crystal, symmetry, case, method, density of states within about 0.4 eV of the Fermi level [states/eV per atom]
Mg3WPd12, "P4/mmm, no. 123", at 3 GPa, DFT (PBEsol), 0.714